Calculated properties

RPBE run on diffusion of the Mo vacancy along the coincidence interface of tetragonal MoSi2(110) with Si-terminated 3C-SiC(111), 4:9 surface unit cells, twist angle 0.1°, in-plane strain in SiC of -2% and -2.3% (remark: the same calculation in r2SCAN missed its lab check; an idealized interface; may depend on the cell's width) finished: segregation energy relative to the same defect in bulk MoSi2 (negative = favourable) = -1.38 eV
DFT (r2SCAN) run on diffusion of the Si vacancy along the coincidence interface of tetragonal MoSi2(110) with N-terminated WC-type TaN(0001), matched at 4:9 surface cells, rotated by 0.1°, TaN strained by 2.8% and 2.5% (remark: this method missed its lab check; an idealized interface) finished: segregation energy relative to the same defect in bulk MoSi2 (negative = favourable) = -1.64 eV
RPBE+D4 run on diffusion of the Mo self-interstitial along the coincidence interface of tetragonal MoSi2(110) with two sheets of graphene, matched at 4:13 surface cells, rotated by 13.9°, graphene strained by 2.1% and 1.8% (remark: the same calculation in r2SCAN missed its lab check; an idealized interface; its dispersion energy is unsure) finished: segregation energy relative to the same defect in bulk MoSi2 (negative = favourable) = -6.84 eV
DFT (PBEsol) run on diffusion of the Si self-interstitial along the coincidence interface of tetragonal MoSi2(110) with N-terminated TiN(111), 4:9 surface unit cells, twist angle 0.1°, in-plane strain in TiN of 0.9% and 0.6% (remark: the same calculation in r2SCAN missed its lab check; an idealized interface) finished: segregation energy relative to the same defect in bulk MoSi2 (negative = favourable) = -5.89 eV
DFT (r2SCAN) run on diffusion of the Si self-interstitial along the coincidence interface of tetragonal MoSi2(110) with bcc Ta(110), 3:7 coincidence cell, rotation angle 24.7°, Ta strained by 1.4% and -3.1% (remark: this method missed its lab check; an idealized interface) finished: segregation energy relative to the same defect in bulk MoSi2 (negative = favourable) = -3.87 eV
DFT (r2SCAN) run on diffusion of the Si vacancy along the coincidence interface of tetragonal MoSi2(110) with β-Si3N4(0001), 3:1 surface unit cells, twist angle 29.9°, in-plane strain in Si3N4 of 3.1% and 2.8% (remark: this method missed its lab check; an idealized interface) finished: segregation energy relative to the same defect in bulk MoSi2 (negative = favourable) = -0.78 eV
DFT (PBEsol) run on diffusion of the Si vacancy along the (114)[1-10] symmetric tilt grain boundary in C11b MoSi2 (remark: not checked against measurements) finished: segregation energy relative to the same defect in bulk MoSi2 (negative = favourable) = -2.55 eV
DFT (r2SCAN) run on diffusion of the Si vacancy along the coincidence interface of tetragonal MoSi2(110) with Ti(0001), 4:9 coincidence cell, rotation angle 0.1°, Ti strained by 2.8% and 2.5% (remark: this method missed its lab check; an idealized interface) finished: segregation energy relative to the same defect in bulk MoSi2 (negative = favourable) = -1.78 eV